Calculated properties

C8HCsN4O2 [P-1, triclinic], holes by r2SCAN with spin–orbit coupling => Seebeck coefficient at 300 K (doping 1e+18 per cm³) 679 μV/K, Seebeck coefficient at 300 K (doping 1e+19 per cm³) 481 μV/K, Seebeck coefficient at 300 K (doping 1e+20 per cm³) 284 μV/K, Seebeck coefficient at 300 K (doping 1e+21 per cm³) 102 μV/K
MgLa2BaO5 [Immm, orthorhombic], conduction-band electrons by r2SCAN with spin–orbit coupling => Seebeck coefficient at 300 K (doping 1e+18 per cm³) -493 μV/K, Seebeck coefficient at 300 K (doping 1e+19 per cm³) -298 μV/K, Seebeck coefficient at 300 K (doping 1e+20 per cm³) -128 μV/K, Seebeck coefficient at 300 K (doping 1e+21 per cm³) -40 μV/K